rev-vdW-DF2 predicts that the reaction Cu(iPr-amd)* + H* → Cu* + HiPr-amd* on Cu(111) (HiPr-amd: N,N'-diisopropylacetamidine, iPr-amd: N,N'-diisopropylacetamidinate) (remark: the saddle is only one stage's, and another may be higher; DFT didn't follow the whole path) has a Cu-N separation at the saddle point for the dissociating bond of 1.99 Å, a N···H distance in the TS geometry (bond making) of 1.62 Å, a magnitude of the imaginary frequency at the transition state in the rigid-slab approximation of 1050 cm-1, a Bader charge on the adsorbate in the transition state (net) of -0.11 e and a ZPE(TS) − ZPE(reactant state) of -0.07 eV.